AuGdOS (P2221) by r2SCAN -> total magnetic moment per atom 0.0 μB/atom
PuICl (P3m1) by r2SCAN+rVV10 -> total magnetic moment per atom 2.0 μB/atom
Ce4BaS8 (C2/m) by r2SCAN+rVV10 -> total magnetic moment per atom 0.0 μB/atom
Ba4LaPt3O12 (C2/m) by r2SCAN -> total magnetic moment per atom 0.0 μB/atom
NiCu2PSe4 (P1) by r2SCAN -> total magnetic moment per atom 0.0 μB/atom
Li3MnP2O8 (C2/c) by r2SCAN+U -> total magnetic moment per atom 0.3 μB/atom
Hf3CoS6 (R-3) by r2SCAN -> total magnetic moment per atom 0.2 μB/atom
ULiCsCl5 (C2/c) by r2SCAN+U -> total magnetic moment per atom 0.4 μB/atom